Computed values

According to HSE06, the (001) surface of TiSiO4 (space group P21/c) (9.5 Å film) has a theoretical band gap of 3.78 eV.

According to HSE06, CaBiS<sub>2</sub>Br (010) (space group #12) (6.0 Å slab) has a theoretical band gap of 2.39 eV.

According to PET-OMAD-S+D3(BJ) (machine-learned potential), CaP<sub>4</sub> (010) (space group #14) (10.3 Å slab) has a specific surface energy of 1.11 J/m².

According to r²SCAN+rVV10, a neutral Y vacancy in Y<sub>2</sub>NiAl<sub>8</sub> (space group #123) (supercell of 33 atoms) has an electronic density of states near the Fermi level (within about 0.4 eV) of 0.292 states/eV per atom.